Computed values

- Sc5SiSeS3 (Cm), -3.6% biaxial strain in the (010) plane: PET-OMat-S (machine-learned potential) volume 18 Å³/atom
- W5Mo4Fe (P4/mmm): r²SCAN volume 15 Å³/atom
- K2SeCl4I2 (I4/mmm): r²SCAN volume 32 Å³/atom
- In5GaAs2Sb4 (Cm): r²SCAN volume 32 Å³/atom
- CoPd2IrGe8 (C2): DFT-LDA volume 16 Å³/atom
- Rb2InBiBr6 (R3): PET-OMat-S (machine-learned potential) volume 42 Å³/atom
- Ba2PtNiS6 (Fm-3m), at 3 GPa: PET-MAD-S 1.6 (machine-learned potential) volume 21 Å³/atom
- Sc8Ge2N2Se3S (C2/m): GGA-PBEsol volume 17 Å³/atom
- IrCu5 (R32): HSE volume 12 Å³/atom
- Nb5Ir (Cmmm), at 4 GPa: rev-vdW-DF2 volume 17 Å³/atom
- NbNO2F6 (C2/m), at 1 GPa: optPBE-vdW volume 13 Å³/atom
- SrPdP (P63/mmc): GGA-PBEsol volume 21 Å³/atom
- LaZr2Pb (Cmcm): HSE volume 29 Å³/atom
- FeCo2Al (P4/mmm): GGA-PBEsol volume 11 Å³/atom
- TaMo3S7Se (Cm): r2SCAN+D3(BJ) volume 19 Å³/atom
- MgZr3Ir2NiIn2 (Amm2): SevenNet-0 (machine-learned potential) volume 19 Å³/atom